DFT results

With DFT (PBEsol), we obtain for TaV$_{2}$Sn$_{2}$C$_{2}$ [P$\bar{3}$m1] a volume of 14.2 Å3/atom.

With a learned potential, on a structure that the potential relaxed and DFT didn't, we obtain for TiNbTe4 [Cmcm] a mean atomic volume of the structure optimised with a machine-learned potential and not with DFT of 26.60 Å3/atom, a MLFF formation energy E$_{form}$ of the MLFF-optimised structure without DFT re-optimisation of -0.603 eV/atom and a MLIP energy above competing phases (MLIP-relaxed structure, no DFT relaxation) of 75 meV atom⁻¹.